Computed values

VAu₃Se₄ (P4̄3m, cubic), neutral vanadium vacancy, 32 atoms per supercell, pure elements as reference / r2SCAN / energy of formation 3.10 eV
Ge₇Si₄C (Cm, monoclinic), neutral hydrogen interstitial, 36 atoms per supercell, pure elements as reference / PET-OMAD-S (machine-learned potential) / energy of formation -0.63 eV
Al₄SrBa (F4̄3m, cubic), neutral aluminum vacancy, 24 atoms per supercell, pure elements as reference / r2SCAN / energy of formation 1.07 eV
AuPt₉Nb₂ (P4/mmm, tetragonal), neutral platinum on the niobium site, 24 atoms per supercell, pure elements as reference / HSE06 (remark: doubtful: it includes the strain energy of another functional's geometry) / energy of formation 3.83 eV
Ga₆As₅Sb (Pmm2, orthorhombic), neutral interstitial gallium, 24 atoms per supercell, pure elements as reference / AM05 (remark: doubtful: it includes the strain energy of another functional's geometry) / energy of formation 2.08 eV
HfZrS2Te2, neutral Te vacancy (next to 2 Hf and 1 Zr) in a sheet, 36-atom cell, from the pure elements / r2SCAN / energy of formation 2.50 eV
Rb₂GeCl₄Br₂ (I4/mmm, tetragonal), neutral rubidium vacancy, 36 atoms per supercell, pure elements as reference / WC (remark: doubtful: it includes the strain energy of another functional's geometry) / energy of formation 4.93 eV
CoScP (P31m, trigonal), neutral cobalt vacancy, 27 atoms per supercell, pure elements as reference / r2SCAN / energy of formation 0.75 eV
Zn₃Hg₂Se₄Te (R3m, rhombohedral), neutral zinc on the tellurium site, 40 atoms per supercell, pure elements as reference / r2SCAN+D4 / energy of formation 3.54 eV
Ti2GaGe3 (Amm2), neutral Ga vacancy, 54-atom cell, from the pure elements / r2SCAN / energy of formation 1.25 eV
IrMgP (Pnma, orthorhombic), neutral hydrogen interstitial, 24 atoms per supercell, pure elements as reference / HSE06 (remark: doubtful: it includes the strain energy of another functional's geometry) / energy of formation 0.87 eV
FeBiLa₂O₆ (R3, rhombohedral), neutral copper interstitial, 30 atoms per supercell, pure elements as reference / PBEsol / energy of formation 1.80 eV
Al₃NbTi₂ (Cmmm, orthorhombic), neutral titanium on the niobium site, 36 atoms per supercell, pure elements as reference / rev-vdW-DF2 (remark: doubtful: it includes the strain energy of another functional's geometry) / energy of formation -0.14 eV
Sn₃In₃Au₄Sb₂ (Cm, monoclinic), neutral antimony on the gold site (next to 5 In and 3 Sb), 36 atoms per supercell, pure elements as reference / PET-MAD-S 1.6 (machine-learned potential) (remark: doubtful) / energy of formation 1.30 eV
Ga₃PtBa (I4mm, tetragonal), neutral platinum vacancy, 25 atoms per supercell, pure elements as reference / LDA (remark: doubtful: it includes the strain energy of another functional's geometry) / energy of formation 2.22 eV
Ca2Ni2GaC (Immm), neutral C vacancy, 24-atom cell, from the pure elements / r2SCAN+rVV10 / energy of formation 1.17 eV
Zn₅Ir₆Ge (Cmmm, orthorhombic), neutral germanium on the zinc site (site 3 of 3), 36 atoms per supercell, pure elements as reference / r2SCAN / energy of formation -0.48 eV
AlSc₂YN₄ (R3̄m, rhombohedral), neutral aluminum vacancy, 32 atoms per supercell, pure elements as reference / r2SCAN / energy of formation 8.17 eV
Hg2Zn2OF6 (Fd-3m), neutral F vacancy, 44-atom cell, from the pure elements / SevenNet-l3i5 (machine-learned potential) / energy of formation 3.03 eV
AlY₄Cl₅ (P1̄, triclinic), neutral yttrium vacancy (next to 2 Al and 4 Cl), 30 atoms per supercell, pure elements as reference / PBEsol / energy of formation 0.86 eV
Zr₄C₃Si (P6₃/mmc, hexagonal), neutral silicon vacancy, 64 atoms per supercell, pure elements as reference / PET-OMat-S (machine-learned potential) / energy of formation 1.58 eV
MoTa₅Hf₂C₆ (P1, triclinic), neutral molybdenum on the hafnium site (site 2 of 2), 28 atoms per supercell, pure elements as reference / HSE06 (remark: doubtful: it includes the strain energy of another functional's geometry) / energy of formation 2.28 eV
Ga₃In₅Ba₂ (P4̄m2, tetragonal), neutral interstitial gallium, 30 atoms per supercell, pure elements as reference / r2SCAN+SOC (remark: doubtful: it includes the strain energy of another functional's geometry) / energy of formation 1.58 eV
LaSrSi₃ (Cmcm, orthorhombic), neutral lanthanum on the strontium site, 30 atoms per supercell, pure elements as reference / r2SCAN+SOC (remark: doubtful: it includes the strain energy of another functional's geometry) / energy of formation -0.52 eV